Compound & Case & Method & Remark & Result \\
\hline
AlN & Mg_Al–Li_Al, charge -1, spin 1, about Cs symmetry, nucleus: Al with 4 N at 1.85 to 1.91 Å, 1.85 Å from the atom with the most spin, mean of 2 alike & DD-PBE0 on HSE06 geometries & - & e²qQ/h of ²⁷Al 4.40 MHz; local spin population from Voronoi analysis -0.001 electrons \\
α-Al₂O₃ & Cr_Al, charge +2, spin 1/2, about C1 symmetry, nucleus: Al with 6 O at 1.82 to 2.05 Å, 2.84 Å from the atom with the most spin & r2SCAN on HSE06 geometries & the sign means little, as η is near 1 & e²qQ/h of ²⁷Al 2.64 MHz \\